| compound | space group | functional | density of states within about 0.4 eV of the Fermi level [states/eV per atom] |
|---|---|---|---|
| SrCaRh<sub>2</sub>Ge<sub>2</sub> | P4mm, No. 99 | r2SCAN | 0.557 |
| ZnGa<sub>5</sub>O<sub>8</sub> | I-4m2, No. 119 | LDA | 0.081 |